Simulation summary

Ti on AlN(0001) by r²SCAN with HSE06 band edges (remark: this method failed its lab check) -> Schottky barrier height for electrons 2.84 eV, Schottky barrier height for holes 2.77 eV
CoAl/6H-SiC (0001) Schottky contact by r²SCAN with HSE06 band edges (remark: this method failed its lab check) -> Schottky barrier height for electrons 1.12 eV, Schottky barrier height for holes 1.79 eV
face-centered cubic Au (111)/orthorhombic Si2N2O (010) Schottky contact by r²SCAN+rVV10 with HSE06 band edges (remark: this method failed a lab check: a barrier's change between two metals on one substrate) -> Schottky barrier height for electrons 4.63 eV, Schottky barrier height for holes 2.02 eV
Lu5Si3/Si (001) Schottky contact, with Ag segregation by r²SCAN with HSE06 band edges (remark: this method failed its lab check) -> Schottky barrier height for electrons 0.26 eV, Schottky barrier height for holes 0.86 eV
monolayer ZrSe2 on Pd(100) by r²SCAN+rVV10 with HSE06 band edges (remark: this method failed a lab check: a barrier's change between two contacts, against spectra) -> Schottky barrier height for electrons 0.42 eV, Schottky barrier height for holes 0.623 eV
R-3m MoB2(10-14) on I4/mmm Ca4P2O(101) by r²SCAN+rVV10 with HSE06 band edges (remark: this method failed a lab check: a barrier's change between two metals on one substrate) -> Schottky barrier height for electrons 0.93 eV, Schottky barrier height for holes 1.10 eV
Ti3Cu4/diamond (110) Schottky contact by r²SCAN with HSE06 band edges (remark: this method failed its lab check) -> Schottky barrier height for electrons 4.37 eV, Schottky barrier height for holes 0.92 eV
Ir/ZnTe (001) Schottky contact by r²SCAN with HSE06 band edges (remark: this method failed a lab check: a barrier's change between two contacts on one III–V crystal; this method failed a lab check: a barrier's change between two nitrides or other such compounds on Si or Ge) -> Schottky barrier height for electrons 1.52 eV, Schottky barrier height for holes 0.44 eV
Sb(0001) on C(110) (diamond structure) by r²SCAN+rVV10 with HSE06 band edges -> Schottky barrier height for electrons 3.96 eV
Fm-3m Al(100) on Fd-3m ZnGa2O4(110) by r²SCAN+rVV10 with HSE06 band edges (remark: this method failed a lab check: a barrier's change between two metals on one substrate) -> Schottky barrier height for electrons 0.08 eV, Schottky barrier height for holes 4.34 eV
Yb3Ge5/ZnO (000-1) Schottky contact by r²SCAN with HSE06 band edges (remark: this method failed its lab check) -> Schottky barrier height for electrons -0.94 eV, Schottky barrier height for holes 3.44 eV
Pt (111)/1L SnSe contact by r²SCAN+rVV10 with HSE06 band edges (remark: the sheet didn't stay whole; this method failed a lab check: a barrier's change between two contacts, against spectra) -> Schottky barrier height for electrons 0.84 eV, Schottky barrier height for holes 0.705 eV
Be/ZnTe (110) Schottky contact by r²SCAN with HSE06 band edges (remark: this method failed a lab check: a barrier's change between two contacts on one III–V crystal; this method failed a lab check: a barrier's change between two nitrides or other such compounds on Si or Ge) -> Schottky barrier height for electrons 0.74 eV, Schottky barrier height for holes 1.22 eV
Rh2Si/InAlAs2 (001) Schottky contact by r²SCAN with HSE06 band edges (remark: this method failed a lab check: a barrier's change between two contacts on one III–V crystal; this method failed a lab check: a barrier's change between two nitrides or other such compounds on Si or Ge) -> Schottky barrier height for electrons 0.61 eV, Schottky barrier height for holes 0.75 eV
cubic HfRu (111)/trigonal TiS2 (0001) Schottky contact by r²SCAN+rVV10 with HSE06 band edges (remark: this method failed a lab check: a barrier's change between two metals on one substrate) -> Schottky barrier height for electrons 0.26 eV, Schottky barrier height for holes 0.36 eV
Pt (111) in contact with AlN (10−10) by r²SCAN+rVV10 with HSE06 band edges -> Schottky barrier height for electrons 3.58 eV; vs expt.: Pt on AlN: Schottky barrier for electrons = 0.9 eV (film, 293 K, apparent barrier, ideality factor 5.5, Si-doped n-type, 2 nm GaN cap, forward I-V)
CuAu (101) in contact with TiO2-terminated BaTiO3 (001) by r²SCAN+rVV10 with HSE06 band edges -> Schottky barrier height for electrons 0.11 eV
tetragonal V3B2 (201)/cubic Ge (110) Schottky contact by r²SCAN+rVV10 with HSE06 band edges (remark: this method failed a lab check: a barrier's change between two metals on one substrate) -> Schottky barrier height for electrons 0.59 eV, Schottky barrier height for holes 0.09 eV
monolayer WS2 on Ni(111) by r²SCAN+rVV10 with HSE06 band edges (remark: this method failed a lab check: a barrier's change between two contacts, against spectra) -> Schottky barrier height for electrons 0.819 eV, Schottky barrier height for holes 1.247 eV
TaSi2/Si (111) Schottky contact, with As segregation by r²SCAN with HSE06 band edges (remark: this method failed its lab check) -> Schottky barrier height for electrons 0.41 eV, Schottky barrier height for holes 0.71 eV
Pd (111) in contact with BeAl2O4 (101) by r²SCAN+rVV10 with HSE06 band edges -> Schottky barrier height for electrons 5.12 eV
TiCu on InGaAs2(001) by r²SCAN with HSE06 band edges (remark: this method failed its lab check) -> Schottky barrier height for electrons -0.17 eV, Schottky barrier height for holes 0.69 eV
ScCo on AlP(001) by r²SCAN with HSE06 band edges (remark: this method failed its lab check) -> Schottky barrier height for electrons 0.39 eV, Schottky barrier height for holes 1.87 eV
Ta(110) on AlN(10−10) (wurtzite structure) by r²SCAN+rVV10 with HSE06 band edges -> Schottky barrier height for electrons 2.66 eV
In/H-terminated diamond (001) Schottky contact by r²SCAN with HSE06 band edges (remark: this method failed its lab check) -> Schottky barrier height for electrons 4.89 eV, Schottky barrier height for holes 0.41 eV
marcasite-type NiSb2 (010)/rhombohedral TiNb3O6 (10-11) Schottky contact by r²SCAN+rVV10 with HSE06 band edges (remark: this method failed a lab check: a barrier's change between two metals on one substrate) -> Schottky barrier height for electrons 0.72 eV, Schottky barrier height for holes 0.63 eV
Fe (110) in contact with baddeleyite-type HfO2 (111) by r²SCAN+rVV10 with HSE06 band edges -> Schottky barrier height for electrons 1.61 eV
Ti2Ga/InAs (001) Schottky contact by r²SCAN with HSE06 band edges (remark: this method failed its lab check) -> Schottky barrier height for electrons -0.53 eV, Schottky barrier height for holes 0.77 eV
P42/mnm MoO2(100) on P-31m SrSb2O6(10-11) by r²SCAN+rVV10 with HSE06 band edges (remark: this method failed a lab check: a barrier's change between two metals on one substrate) -> Schottky barrier height for electrons 1.37 eV, Schottky barrier height for holes 3.49 eV
Pm-3m PrCd(110) on P-3m1 BaMg2P2(0001) by r²SCAN+rVV10 with HSE06 band edges (remark: this method failed a lab check: a barrier's change between two metals on one substrate; 4f levels left out) -> Schottky barrier height for electrons 0.36 eV, Schottky barrier height for holes 1.40 eV
Sb (0001) in contact with Y2Si2O7 (110) by r²SCAN+rVV10 with HSE06 band edges -> Schottky barrier height for electrons 3.28 eV
FeCo2Si/6H-SiC (0001) Schottky contact by r²SCAN with HSE06 band edges (remark: this method failed its lab check) -> Schottky barrier height for electrons 0.80 eV, Schottky barrier height for holes 2.11 eV